| Crystal | Space group | Case | Method | Remark | Surface energy γ [J m⁻²] | expt. |
|---|---|---|---|---|---|---|
| (11-20)-oriented Al₂Co₂Ti surface | R3m | 6.9 Å thick | DFT-r2SCAN | doubtful: it includes the strain energy of another functional's geometry | 1.58 | - |
| (11-20)-oriented ZnNiPd₂Sc₄ surface | R-3m | 9.2 Å thick | HSE03 | doubtful: it includes the strain energy of another functional's geometry | 1.25 | - |
| (100)-oriented Hf₂CN surface | P4/nmm | 8.0 Å thick | DFT-r2SCAN | - | 3.48 | - |
| Mg2Ir3Sb | P-3m1 | (10-10) surface, 7.7 Å film | SevenNet-0 (machine-learned potential) | - | 1.68 | - |
| BaNiO2 | Cmcm | (100) surface, 8.4 Å film | r2SCAN+rVV10 | - | 1.55 | - |
| (010)-oriented AlWO₄ surface | P2₁/c | 6.8 Å thick | TM | doubtful: it includes the strain energy of another functional's geometry | 1.27 | - |
| (100)-oriented Rh₂NdB₂C surface | I4/mmm | 3.8 Å thick | DFT-PBEsol | - | 2.03 | - |
| (001)-oriented In₂Au₃Pd₂ surface | C2/m | 13.2 Å thick | DFT-r2SCAN | - | 0.94 | - |
| LiBa2CuP2 | P-6m2 | (11-20) surface, 4.3 Å film | DFT-HSE06 | - | 0.55 | - |
| (10-10)-oriented Sn₂Ga₃RhY₃ surface | P-62m | 18.6 Å thick | DFT-PBEsol | - | 0.98 | - |
| CsNaPtAs2 | Cmcm | (100) surface, 13.6 Å film | AM05 | doubtful: it includes the strain energy of another functional's geometry | 0.32 | - |
| Sr2Ca2SbBiO | I4mm | (100) surface, 7.1 Å film | DFT (LDA) | doubtful: it includes the strain energy of another functional's geometry | 1.13 | - |
| (11-20)-oriented trigonal K₂SiH₆ surface | - | 10.6 Å thick | r2SCAN+D4 | doubtful: it includes the strain energy of another functional's geometry | 0.48 | - |
| (110)-oriented BeSr₃N₂O surface | P4/mmm | 10.6 Å thick | DFT-HSE06 | - | 0.55 | - |
| (100)-oriented ZnLaPO surface | P4/nmm | 10.0 Å thick | DFT-HSE06 | - | 0.95 | - |
| (110)-oriented Ru₃Nb₅ surface | P4/mmm | 9.0 Å thick | DFT-HSE06 | doubtful: it includes the strain energy of another functional's geometry | 2.36 | - |
| (10-10)-oriented In₃PtIr₂Mg₃ surface | P-62m | 19.7 Å thick | TM | doubtful: it includes the strain energy of another functional's geometry | 1.48 | - |
| (110)-oriented Co₈V surface | I4/mmm | 15.7 Å thick | DFT-r2SCAN | doubtful | 2.47 | - |
| (11-20)-oriented Ti₄C₃Bi surface | R-3m | 7.9 Å thick | DFT-PBEsol | - | 2.43 | - |
| (10-10)-oriented Sn₂Al₃CoLa₃ surface | P-62m | 6.4 Å thick | MACE-MPA-0 (machine-learned potential) | - | 0.76 | - |
| Y5PdAl4 | P4/mmm | (110) surface, 5.0 Å film | vdW-DF2 | doubtful: it includes the strain energy of another functional's geometry | 0.92 | - |
| hcp Sn | P63/mmc | (0001) surface, 10.6 Å film | DFT-r2SCAN | doubtful: it includes the strain energy of another functional's geometry | 0.29 | Sn (I41/amd): mean surface energy = 0.685 J/m² (at the melting point) |
| (110)-oriented Ag₅La₄Ca surface | P4/mmm | 5.2 Å thick | DFT-PBEsol | - | 0.81 | - |
| (100)-oriented InIr₂Zr surface | I4/mmm | 6.4 Å thick | DFT-PBEsol | - | 2.14 | - |